Calculated properties

Calculations on Mg4SnSiO8 [F-43m] with PBEsol yield a CBM effective mass of 0.33 m_0.
Calculations on Al₃GaPAs₂Sb [#8] with PBEsol (remark: doubtful) yield a CBM effective mass of 0.32 m_0.
Calculations on a sheet of Hf2ZrTi2S10 [C2] (1 layer) with rev-vdW-DF2 (remark: doubtful) yield a CBM effective mass of 0.50 m_0.
Calculations on a two-dimensional crystal of WSSe [#164] (1 layer) with r2SCAN+D3(BJ) yield a CBM effective mass of 0.33 m_0.
Calculations on alpha-CsPbBr₃ with LDA yield a CBM effective mass of 0.20 m_0.
With r2SCAN+D3(BJ), we obtain for a two-dimensional crystal of In₃Ga₃Se₅Te [#8] (1 layer) a CBM effective mass of 0.21 m_0.
Calculations on Mg₃ZnSiGeO₈ [#156] with mBJ yield a CBM effective mass of 0.48 m_0.
With rVV10, we obtain for a two-dimensional crystal of ordered HfS₁.₅Se₀.₅ [#8] (1 layer) a CBM effective mass of 0.38 m_0.
With PBE, we obtain for Zn₄Si₃GeN₈ [#1] a CBM effective mass of 0.29 m_0.
Calculations on Bi₃GaO₆ [#146] with PBE+D3(BJ) yield a CBM effective mass of 1.52 m_0.
Calculations on a two-dimensional crystal of ordered In₀.₅Ga₀.₅S [#186] (3 layers) with r2SCAN+D4 yield a CBM effective mass of 0.22 m_0.
With vdW-DF, we obtain for WMoS₂Se₂ [#8] (remark: doubtful) a CBM effective mass of 0.65 m_0.
With r2SCAN, we obtain for CdMnTe₂ [#156] (remark: not the ground state) a CBM effective mass of 1.00 m_0.
With PBEsol, we obtain for In3GaAlP2As3 [Cm] a CBM effective mass of 0.04 m_0.
With mBJ, we obtain for Cd₅HgS₃TeSe₂ [#6] a CBM effective mass of 0.18 m_0.
With PBEsol, we obtain for HfZrTiSiO₈ [#119] a CBM effective mass of 1.57 m_0.